Task: estimate the PBEsol result for Ti6Ga2O (space group Fm-3m).
Answer: shear modulus (Hill average) 58.55 GPa, Young's modulus (Hill average) 155.2 GPa, elastic constant C11 185.1 GPa, elastic constant C12 130.0 GPa, elastic constant C44 96.48 GPa and Poisson's ratio (Hill average) 0.326

Q: What does HSE06 give for CdBi2O6 (space group C2) (on the lattice of ZnBi2O6)?
A: The calculated band gap is 0.4 eV.

Q: What does HSEsol give for ordered Sn0.1Ge0.3Si0.6 (space group No. 119)?
A: The calculated band gap is 0.8 eV.

Q: What does HSE06+D3 give for C16H4Br4N4 (space group P-1)?
A: The calculated smallest direct gap is 2.319 eV.

Task: estimate the BEEF-vdW result for Ag4Cd2SnGeS8 (space group No. 6).
Answer: electron effective mass 0.13 electron masses

Task: estimate the HSE06 result for Cs2CdSi (space group Cmcm).
Answer: calculated smallest direct gap 0.514 eV and hole mass (harmonic mean over directions) 0.563 m_e

Q: What does HSE06 give for Ta4VW (space group No. 99) (remark: doubtful: it includes the strain energy of another functional's geometry)?
A: The energy relative to the Pmmm order is -1.293 meV/atom.

Q: What does r2SCAN give for Li2BaNb2O7 (space group No. 139)?
A: The volume is 12 Å³ per atom.